[rev-vdW-DF2//r²SCAN+rVV10] a-Si3N4 surface bearing 4.3 NH2 groups and 4.3 NH groups per nm², reaction [C2H3O2]* + Ru(C6H6)(chd) → [C2H3O2]Ru(C6H6)* + chd (Ru(C6H6)(chd) = (benzene)(1,3-cyclohexadiene)ruthenium) at a full inhibitor layer of acetic acid (bound by AcOH + NH2* → C2H3O2* + NH3; 4.3 per nm²), slab cell with a surface area of 1.16 nm² (remark: not checked against measurements; its edge-sharing tetrahedra may be unusually reactive; one patch of a glass that a learned potential made; the slab has a lower form): ΔE, separated reactants → separated products = 1.51 eV
[optB88-vdW//rev-vdW-DF2] AlH3Cl* → AlH3* + Cl* on Al/Ir-terminated IrAl(110) (remark: this method puts whole depositions too far uphill; a bond is so stretched that an adsorbate may be little more than its pieces): energy change of the surface reaction, each species adsorbed on its own = 0.49 eV
[rev-vdW-DF2 on r²SCAN+rVV10 geometries] Si30C10O55H30 supercell representing OSG (SiCOH) with 1 terminal methyl per 3 Si, reaction Si-O + H2 → Si-H + H-O of one molecule with one Si-O bond, single site chosen for low product energy, bond length: 1.63 Å, attacked Si coordination: 3 O + 1 C, leaving O coordination: 2 Si, bond angle at that O: 145° (remark: the same calculation in r2SCAN+rVV10 missed its lab check on reaction energies; the glass is a bond-switching model): E(product) − E(empty glass) − E(free molecule) = 0.64 eV
[r²SCAN+rVV10//rev-vdW-DF2] NH3* + F* → NH2* + HF* step on the (321) surface of Mo (remark: not checked against measurements): energy change of the surface reaction, each species adsorbed on its own = 0.90 eV
[optB88-vdW//rev-vdW-DF2] reaction Ir(EtCp)(cod)* + H* → Ir(cod)* + EtCpH* on Si-terminated IrSi(011) (axes b < a < c), EtCpH: 1-ethylcyclopentadiene, cod: 1,5-cyclooctadiene (remark: this method puts whole depositions too far uphill): energy change of the surface reaction, each species adsorbed on its own = -2.26 eV
[RPBE//rev-vdW-DF2] surface step cyclo[CH(SiH3)CHCHCHCH]* → cyclo[CH(SiH2)CHCHCHCH]* + H* on the Ru/Si-terminated CsCl-type RuSi(110) surface (remark: not checked against measurements): energy change of the surface reaction, each species adsorbed on its own = -0.03 eV
[r²SCAN+rVV10//rev-vdW-DF2] elementary step *RuOF4 + *AlH3 → *AlH3F + *RuOF3 on the Ru(0001) surface (remark: this method puts whole depositions too far uphill): energy change of the surface reaction, each species adsorbed on its own = -2.38 eV
[rev-vdW-DF2] CH3CCHCCH2* → CH2CCHCCH2* + H* on Al/Sc-terminated Al3Sc(111) (remark: not checked against measurements): energy change of the surface reaction, each species adsorbed on its own = 0.25 eV